Calculated properties

GeWO₄ (No. 14), temperature: 300 by Boltzmann equation in r²SCAN => direction-averaged lattice contribution to the thermal conductivity at 300 K from Boltzmann transport theory at the r2SCAN level 4.71 W m⁻¹ K⁻¹, smallest principal value of the lattice thermal conductivity tensor at 300 K from the Boltzmann transport equation with r²SCAN 3.85 W m⁻¹ K⁻¹, κ_ph anisotropy ratio (max/min, 300 K, r2SCAN-BTE) 1.45, mean relative spectral width of the phonon modes at 300 K from Boltzmann transport theory at the r²SCAN level 2.39 %, r2SCAN BTE coherent share of κ_lat at 300 K 6.85 %
MgTa₂O₆ (magnesium tantalate) (No. 146), temperature: 300 by Boltzmann equation in r²SCAN => direction-averaged lattice contribution to the thermal conductivity at 300 K from Boltzmann transport theory at the r2SCAN level 9.82 W m⁻¹ K⁻¹, smallest principal value of the lattice thermal conductivity tensor at 300 K from the Boltzmann transport equation with r²SCAN 9.35 W m⁻¹ K⁻¹, κ_ph anisotropy ratio (max/min, 300 K, r2SCAN-BTE) 1.15, mean relative spectral width of the phonon modes at 300 K from Boltzmann transport theory at the r²SCAN level 1.65 %, r2SCAN BTE coherent share of κ_lat at 300 K 3.11 %
YCu16In8B7Se32 (P-4), temperature: 300 by Boltzmann equation in r²SCAN => direction-averaged lattice contribution to the thermal conductivity at 300 K from Boltzmann transport theory at the r2SCAN level 0.98 W m⁻¹ K⁻¹, smallest principal value of the lattice thermal conductivity tensor at 300 K from the Boltzmann transport equation with r²SCAN 0.96 W m⁻¹ K⁻¹, κ_ph anisotropy ratio (max/min, 300 K, r2SCAN-BTE) 1.06, mean relative spectral width of the phonon modes at 300 K from Boltzmann transport theory at the r²SCAN level 4.12 %, r2SCAN BTE coherent share of κ_lat at 300 K 28.21 %
KCu15Zn8Sn8S32 (P-4), temperature: 300 by Boltzmann equation in r²SCAN => direction-averaged lattice contribution to the thermal conductivity at 300 K from Boltzmann transport theory at the r2SCAN level 1.82 W m⁻¹ K⁻¹, mean relative spectral width of the phonon modes at 300 K from Boltzmann transport theory at the r²SCAN level 2.95 %, r2SCAN BTE coherent share of κ_lat at 300 K 26.31 %